Computed values

interstitial O in amorphous In-Ga-Zn oxide (In:Ga:Zn = 3:1:1), charge 0, as a peroxide ion, with O bonded to In at 2.11 Å, In at 2.11 Å, and O bonded to Zn at 2.06 Å, In at 2.15 Å; r²SCAN (remark: a learned potential made the glass); O–O bond length: 1.478 angstrom; ω_max of the defect (harmonic, host fixed): 886 1/cm; average partial charge of that oxygen from Bader analysis: -0.69 e